Calculated properties

## RbRhP [P4/nmm]
r²SCAN results
charge-current spin polarization Pj (majority spin positive): 0.0 %
smallest unscreened plasma frequency for any polarisation direction: 0.92 eV
maximum plasma frequency over all directions: 3.68 eV
ρλ figure of merit: 24.3 10⁻¹⁶ Ω m²
resistivity–mean free path product along the most favorable axis: 16.8 10⁻¹⁶ Ω m²
product of bulk resistivity and mean free path along the least favourable axis: 232.0 10⁻¹⁶ Ω m²

## NaZnNb3O9 [Cc]
HSE results
theoretical bandgap: 3.22 eV

## RbSbP2S6 [P2_1]
r²SCAN+rVV10 results
formation energy: -0.59 eV/atom

## Zr4RhCu [P4/nbm]
r²SCAN results
ρ: 7.64 g cm⁻³
decomposition energy (negative if stable): -19 meV per atom
cohesive energy of the solid: 5.73 eV/atom
DOS(EF): 0.90 per eV per atom

## BeB2Te4 [I-4]
r²SCAN+rVV10 results
ρ: 5.78 g cm⁻³
decomposition energy (negative if stable): 196 meV per atom
cohesive energy of the solid: 3.72 eV/atom

## Hg2GeS4 [I-42m]
HSE results
theoretical bandgap: 2.06 eV

## La2Si4CN6 [Pnma]
r²SCAN+rVV10 results
net magnetic moment μ: 0.00 Bohr magnetons per atom

## α-palladium dichloride
r²SCAN+rVV10 results
electron effective mass m*: 0.92 m_e

## YBi2O4I [P4/mmm]
r²SCAN results
frequency of the highest optical mode at q = 0 neglecting LO–TO splitting: 534 cm-1
Raman shift of the most intense peak: 58 cm-1
absolute Raman efficiency of the dominant line at wavenumbers greater than 50 cm⁻¹: 566.4 10⁻⁹ per cm and steradian
Raman efficiency summed over all non-longitudinal modes above 50 cm⁻¹: 1142.1 10⁻⁹ per cm and steradian
integrated intensity of the dominant Raman line normalised to the sum over all lines above 50 cm⁻¹ (LO lines excluded): 50 %

## ordered W0.5Mo0.5Se2 [Pmm2]
r²SCAN+D4 results
theoretical Kane energy parameter of the lowest vertical band-to-band transition: 2.42 eV
theoretical offset of the absorption edge above Eg: 0.19 eV

## two-layer pseudowollastonite (monocalcium silicate)
HSE results
remark: without LO-TO splitting
maximum zone-center phonon frequency (no LO-TO splitting): 1178 cm-1

## MDH (Mg(OH)2) [P4_12_12]
r²SCAN results
net magnetic moment μ: 0.00 Bohr magnetons per atom

## CaNiPH [P4/nmm]
r²SCAN results
formation energy: -0.83 eV/atom

## Li3S2 [P-3m1], gap: HSE06, wavelength: 350, thickness: 500
r²SCAN with independent particles and HSE06's gap results
spread of the absorption onset energy E_onset between polarisations: 0.15 eV
linear absorption coefficient at a wavelength of 350 nm: 0.39 per μm
photovoltaic efficiency limit for an absorber thickness of 500 nm: 1.1 %
IPA optical dielectric constant: 3.78
Abbe no.: 23.0

## NaSbBr2F2 [Cmm2]
HSE06, on the structure from r²SCAN, of the electrons alone, at long wavelengths results
Δn (HSE06): 0.612
index of refraction calculated with HSE06: 1.788

## LiPd2Cu [P4/mmm]
r²SCAN results
average volume per atom: 13.1 Å3/atom